Within DFT-PBEsol, Cd5PbSe4Te2 (space group P3m1) is found to have a cell volume per atom of 32 A^3/atom.
YAgSe2 (space group #10) was studied in DFT-PBEsol, where its cell volume per atom equals 25 A^3/atom.
Within PET-OMAD-S (machine-learned potential), BaPtInSn2 (space group #44) ((001) biaxial strain, ε = -1.6%) is found to have a cell volume per atom of 26 A^3/atom.
Ti4Ni4In2BiSb (space group I-4) was studied in WC, where its cell volume per atom equals 17 A^3/atom.